DFT results

Q: What does DFT (r2SCAN) give for tetragonal caesium superoxide (-2% biaxial strain in the (001) plane) (remark: doubtful)?
A: The shortest distance from O to its first shell of neighbours is 1.328 Å and the longest distance from O to its first shell of neighbours is 1.328 Å.